First-principles data

NbTa₅ (P-3m1), uniaxial strain ε = +1.5% along [0001] / HSE / calculated bandgap: 0.0 eV
Zn₃Cu₂CaO₆ (P31m) / GGA-PBEsol / calculated bandgap: 0.0 eV